compound  system  theory  remark  result
the reactant complex of the gas-phase insertion Ni(tmeda)Cl2 + SiCl2 → Ni(SiCl3)(tmeda)Cl  triplet; tmeda: tetramethylethylenediamine  ωB97X-D3(BJ)  -  entropy at 298 K and 1 bar relative to the separated reactants -192.1 J/(mol K); N-Si distance (additional bond between the two reactants) 1.97 Å; N-Si Mayer bond order (additional bond between the two reactants) 0.68; total Hirshfeld charge on the first reactant's atoms 0.00 e; net spin population on the first reactant's atoms 1.86
reactant complex of the gas-phase abstraction Pt(MeCp)(CH3)3 + H → Pt(cyclo[C(CH2)CHCHCHCH])(CH3)3 + H2  spin multiplicity 2  ωB97X-D3(BJ)  -  entropy at 298 K and 1 bar relative to the separated reactants -47.1 J/(mol K)
product complex of the gas-phase abstraction Ni(tmeda)Cl2 + Cl → Ni(CH3N(CH3)CH2CHN(CH3)CH3)Cl2 + HCl  doublet; tmeda: tetramethylethylenediamine  ωB97X-D3(BJ)  spin-contaminated  entropy at 298 K and 1 bar relative to the separated reactants -93.2 J/(mol K); total Hirshfeld charge on the first reactant's atoms 0.18 e; net spin population on the first reactant's atoms 1.00
post-reactive complex for Nb(CH₃)₂F₃ + Al(CH₃)₃ → Nb(CH₃)₃F₂ + Al(CH₃)₂F (ligand exchange, gas phase)  spin-zero state  ωB97X-D3(BJ)  -  entropy at 298 K and 1 bar relative to the separated reactants -180.9 J/(mol K); F-Al distance (additional bond between the two reactants) 1.81 Å; F-Al Mayer bond order (additional bond between the two reactants) 0.58; total Hirshfeld charge on the first reactant's atoms 0.00 e
prereactive complex of the gas-phase abstraction Nb(N(CH₃)₂)5 + OH → Nb(CH₃NCH₂)(N(CH₃)₂)4 + H₂O  spin multiplicity 2  ωB97X-D3(BJ)  -  entropy at 298 K and 1 bar relative to the separated reactants -137.9 J/(mol K); Nb-O distance (additional bond between the two reactants) 2.00 Å; Nb-O Mayer bond order (additional bond between the two reactants) 1.06; total Hirshfeld charge on the first reactant's atoms 0.24 e; net spin population on the first reactant's atoms 1.00
the product complex of the gas-phase ligand exchange Co(acac)2 + SiH2Cl2 → Co(acac)Cl + SiH2ClOC(CH3)(CHC(CH3)(O))  quartet; acac: acetylacetonate  ωB97X-D3(BJ)  -  entropy at 298 K and 1 bar relative to the separated reactants -168.4 J/(mol K); Co-Cl distance (additional bond between the two reactants) 2.36 Å; Co-Cl Mayer bond order (additional bond between the two reactants) 0.47; total Hirshfeld charge on the first reactant's atoms 0.26 e; net spin population on the first reactant's atoms 2.85
gas-phase WOF₄···SiCl(CH₃)₃ adduct formed prior to ligand exchange to WOClF₃ and SiF(CH₃)₃  spin-zero state  ωB97X-D3(BJ)  -  entropy at 298 K and 1 bar relative to the separated reactants -151.6 J/(mol K); total Hirshfeld charge on the first reactant's atoms -0.17 e
reactant complex of the gas-phase reaction Mo(N(CH3)2)4 + cyclo[OSiH2OSiH2] → Mo(OSiH2OSiH2N(CH3)2)(N(CH3)2)3  singlet; second reactant: a molecular model of a siloxane ring of two Si; surface modeled: silica  ωB97X-D3(BJ) (ωB97X-V for some structures)  -  entropy at 298 K and 1 bar relative to the separated reactants -187.2 J/(mol K)